trigonal SrAg2S2 (P-3m1, #164), Pb substituting for Sr (Pb_Sr), 1/9 substitution by r²SCAN => substitution energy 3.70 eV
CaTl2O4 (Cmcm), Ba substituting for Ca, 1 in 6 by mBEEF (remark: doubtful: it includes the strain energy of another functional's geometry) => substitution energy 0.74 eV